Calculations on polar orthorhombic (Pca21) ZrO2 with Zn on 9.38% of the cation sites and compensating vacancies on 4.69% of the O sites (stress-free, one quasi-random Zr29Zn3O61 cell) with LDA (remark: not checked against measurements) yield a mean optical permittivity of 5.34. With r²SCAN, we obtain for hydrogen at the coincidence-lattice interface of aluminum (111) with the titanium-terminated (111) face of TiN (area per solute 0.90 nm², supercell with 13:12 surface cells, rotation angle 16.1°, in-plane strains in TiN of -1.7% and -1.7%) (remark: this method missed its lab check; an idealized interface, with no sites tried inside the TiN; the fracture surfaces are metastable; the conductor would break within itself first) a Rice-Wang change in the work of separation per solute atom (negative if embrittling) (solute on the TiN fracture surface) of -1.40 eV and a change in the work of separation per area (solute on the TiN fracture surface) of -0.25 J/m². Calculations on the second transition state in the aqueous cleavage of the In-As bond of In(OH)2(H2O)-AsH2 (a cluster model of InAs) by acid hydrolysis with H3O⁺ (3 further explicit waters, etchant at 1 mol/L, hydrolysis; at this point: In-As breaks) with ωB97M-V/SMD//B3LYP-D4 yield a In-As Wiberg bond order (bond to the leaving group) of 0.15, an intrinsic atomic orbital charge on the central In of 1.59 e and an intrinsic atomic orbital charge on the leaving As of 0.16 e. With RPBE//rev-vdW-DF2, we obtain for HF* + * → F* + H* on Rh(211), with * a surface site (remark: not checked against measurements) a reaction energy (each species adsorbed separately) of -0.52 eV. Calculations on an In atom (neighbours O at 2.10, 2.21, 2.22 and 2.28 Å; H at 1.77 Å; nearest metal Ga at 3.29 Å; 1.77 Å from the defect) at interstitial H (charge -1; as H on metal; nearest metals In at 1.8 Å, Ga at 2.7 Å, In at 2.8 Å, Ga at 2.9 Å and Ga at 3.1 Å) in amorphous In-Ga-O with In:Ga = 1:1 with LAK on r2SCAN geometries (remark: such values missed their lab check, which had only other elements; a learned potential made the glass; usually not the lowest form at this charge; the sign means little, as η is near 1) yield a quadrupole coupling C_Q of ¹¹⁵In of 284 MHz and a field-gradient asymmetry η of 0.98. Calculations on the intrinsic stacking fault on (111) in a random diamond-cubic Si0.917Sn0.083 alloy (solute atoms not allowed to segregate) with HSE06 on r2SCAN geometries (remark: the same calculation in r2SCAN missed its lab check) yield a fault energy of 46.1 mJ/m². With LAK ΔSCF on r2SCAN geometries, we obtain for a Zn atom (neighbours O at 1.94, 2.00 and 2.03 Å; H at 1.61 Å; nearest metal Zn at 2.71 Å; 1.61 Å from the defect) at an O vacancy holding one H (charge +1; as H on metal; the missing O was bonded to 1 In and 3 Zn; nearest metals Zn at 1.6 Å, Zn at 2.3 Å, In at 2.3 Å, Zn at 2.9 Å and Zn at 3.6 Å) in amorphous In-Zn-O with In:Zn = 1:2 (remark: not checked against measurements; a learned potential made the glass; includes a lasting rearrangement of the glass; without the cell's charged background, about 0.2 eV higher per unit of positive charge) a core-level Zn 2p binding-energy shift (relative to its element's mean in the defect-free film) of 0.15 eV. Calculations on a surface Ni atom (bonded to 6 Al and 4 Ni, and to C of the adsorbate; level with the adsorbate-free surface's top heavy atom) beside reacted Mo(CO)6 (split into C5MoO5 (on Al and Ni) and CO (on Ni)) on clean NiAl(110) (coverage 1.08 × 10¹⁴ cm⁻²) with r2SCAN+rVV10 (remark: other products may be lower) yield a shortest bond length Ni-Al of 2.50 Å, a longest bond length Ni-Al of 2.55 Å, a shortest bond length Ni-Ni of 2.86 Å, a longest bond length Ni-Ni of 2.92 Å and a bond length Ni-C (to the adsorbate) of 1.75 Å. Calculations on the reaction tmm* + O* → CH2C(CH)CH2* + OH* on Mo(111) (tmm: trimethylenemethane) with rev-vdW-DF2 (remark: not checked against measurements) yield a reaction energy (each species adsorbed separately) of 0.62 eV. Calculations on Ta_Al in γ-TiAl(110) (Al termination, depth 2.7 Å) ((hkl) based on the 4-atom cell) with BEEF-vdW on rescaled rev-vdW-DF2 geometries (remark: the same calculation in rev-vdW-DF2 missed its lab check on pure metals) yield a substitution energy (Ta taken from solid Ta, Al returned to solid Al) of 1.17 eV and a segregation energy (from the like site 5.5 Å deep, negative if this site is favored) of 0.09 eV. Calculations on CrB-type ScSi (Cmcm, orthorhombic) (single-crystalline, (010) top surface, I ∥ [001], specularity parameter p = 0 at all surfaces) with r2SCAN + a Boltzmann size-effect model (remark: not checked against measurements; its bulk resistivity comes from a calculation that missed its lab check) yield a square-wire resistivity at 295 K (5 nm wide) of 16.3 μΩ cm, a square-wire resistivity at 295 K (10 nm wide) of 12.5 μΩ cm and a square-wire resistivity at 295 K (20 nm wide) of 10.6 μΩ cm. With PBE0-D3(BJ)//ωB97X-D3(BJ), we obtain for the gas-phase dissociation GaMe(nBu) → Ga(nBu) + CH3 (remark: not checked against measurements) a bond dissociation energy at 0 K of 1.51 eV. With B3LYP-D4/C-PCM, we obtain for the first intermediate in the aqueous cleavage of the Si-N bond of Si(NH2)3-NHSiH3 (a cluster model of silicon nitride) by acetic acid (3 further explicit waters, etchant at 1 mol/L, associative path; at this point: adduct) a Si-N distance (bond to the leaving group) of 1.751 Å, a Si-O distance (new bond) of 1.768 Å and an angle between the new bond and the bond to the leaving group of 93 degrees. Calculations on the B_Si–Pt_Si pair in diamond cubic Si (charge 0, spin 1/2, about C3v symmetry, nucleus: Si with 4 Si at 2.35 to 2.38 Å, 7.83 Å from the atom with the most spin, mean of 3 alike) with HSE06 yield a net spin on the atom (in its Voronoi cell) of 0.009 electrons, a net s spin on the atom (in its PAW sphere) of 0.001 electrons and a net p spin on the atom (in its PAW sphere) of 0.004 electrons. Calculations on an F atom (bonded to N; one of 3 alike) of intact adsorbed NF3 on clean (001)-oriented C54 TiSi₂ surface (coverage 0.64 × 10¹⁴ cm⁻²) with r2SCAN ΔSCF on r2SCAN+rVV10 geometries (remark: its lab check passed, but had no case like this; the thin slab distorts; the surface is metastable, as it has a lower form; at best metastable, as a reacted form is lower) yield a core-level F 1s binding energy (from the Fermi level, calibrated to one measured line) of 686.74 eV. With r2SCAN+rVV10, we obtain for the reaction Hf-O + NH3 → Hf-NH2 + H-O of one molecule with one Hf-O bond in glassy HfO₂ (for one representative 2.04 Å Hf–O bond, attacked Hf coordinated by 6 O, leaving O by 3 Hf, at 103° and 140° to the breaking bond) (remark: a learned potential made the glass; other bonds change too; the attacked bond doesn't fully break; counted from a lower form of the glass) a zero-point correction to the transition-state energy (relative to the free gas and the empty glass) of -0.01 eV and a zero-point correction to the reaction energy (from the free gas and the empty glass) of 0.12 eV. Calculations on an isolated La atom dissolved in a-SiOC (9% C, no H) (charge state 0, averaged over the lowest-energy site in each cell) with r²SCAN (remark: the glass is a bond-switching model) yield a Bader charge of La of 1.87 e and a net spin moment of 1 μB. Calculations on the gas-phase dissociation GaMe(AsH3) → GaMe + AsH3 with B2GP-PLYP-D3(BJ)//ωB97X-D3(BJ) (remark: not checked against measurements) yield a bond dissociation energy at 0 K of 0.14 eV. With RPBE on r2SCAN geometries, we obtain for Be on W's site at the coherent twin boundary on (112) in W (Im-3m) (remark: not checked against measurements) a segregation energy (on the site nearest the fault plane, negative if bound) of 0.238 eV and a segregation energy (on the lowest site near the fault, negative if bound) of -0.281 eV. Calculations on a Si atom (bonded to O and 3 C) of intact adsorbed SiMe3(OMe) on bare α-Al₂O₃ (0001) substrate (coverage 0.73 × 10¹⁴ cm⁻²) with HSE06 ΔSCF on r2SCAN+rVV10 geometries (remark: not checked against measurements; at best metastable, as a reacted form is lower) yield a core-level Si 2p3/2 binding-energy shift (relative to Si bonded to O and 3 C in gaseous SiMe3(OMe)) of 0.48 eV. With r2SCAN+rVV10, we obtain for the reaction [C2H3O2]* + HfCpCl3 → Cl* + [C2H3O2]Hf(C5H5)Cl2 (HfCpCl3 = trichloro(cyclopentadienyl)hafnium) at a full inhibitor layer of acetic acid (bound by AcOH + OH* → C2H3O2* + H2O; 3.4 per nm²) on amorphous SiO2 with 4.1 OH per nm² (1.45 nm² cell) (remark: an unconfirmed saddle; one patch of a glass that a learned potential made; the slab has a lower form) a Bader charge of the reacting Si atom at the transition state of 3.29 e, a Bader charge of the reacting O atom at the transition state of -1.40 e, a Bader charge of the reacting Hf atom at the transition state of 2.40 e and a Bader charge of the reacting Cl atom at the transition state of -0.67 e. With transition-state theory on HSE06-D3(BJ)//r2SCAN+rVV10, we obtain for the reaction [C2H2N3]* + Ru(EtCp)2 → EtCp* + [C2H2N3]Ru(EtCp) (Ru(EtCp)2 = bis(ethylcyclopentadienyl)ruthenium) at a full inhibitor layer of 1,2,4-triazole (bound by triazole + NH2* → C2H2N3* + NH3; 3.4 per nm²), less one molecule per cell, on a-Si₃N₄ surface bearing 4.3 NH₂ groups and 4.3 NH groups per nm² (in-plane cell area 1.16 nm², pressure of the gas 10 Pa) (remark: not checked against measurements; from a constrained structure, not a true saddle; its edge-sharing tetrahedra may be unusually reactive; one patch of a glass that a learned potential made; the final products' energy is unknown; the slab has a lower form; with estimated vibrations) a log10 of the net rate per site in s⁻¹, ignoring competing reactions (150 °C) of -58.5, a log10 of the net rate per site in s⁻¹, ignoring competing reactions (250 °C) of -47.6 and a log10 of the net rate per site in s⁻¹, ignoring competing reactions (350 °C) of -40.2. With GGA-PBEsol, we obtain for tetragonal ScCu₂Si₂ (I4/mmm, tetragonal) (remark: not checked against measurements) a ballistic conductance per area (across the (001) plane) of 0.409 ×10¹⁵ S/m², a ballistic conductance per area (across the (100) plane) of 0.425 ×10¹⁵ S/m², a ballistic conductance per area (across the (110) plane) of 0.410 ×10¹⁵ S/m², a ballistic conductance per area (across the (101) plane) of 0.428 ×10¹⁵ S/m², a ballistic conductance per area (across the (111) plane) of 0.409 ×10¹⁵ S/m² and a ballistic conductance per area (mean over all planes) of 0.422 ×10¹⁵ S/m². Calculations on interstitial O in amorphous In-Ga oxide (In:Ga = 3:1) (at a site where it rests at charge 0 as a peroxide ion, with O bonded to Ga at 1.90 Å, In at 2.24 Å, In at 2.45 Å, and O bonded to In at 2.18 Å, In at 2.28 Å) with HSE06 (remark: a learned potential made the glass; not checked against measurements, and a related check on crystals missed; one site in one model) yield a transition level above valence band (0/-2) of 1.72 eV.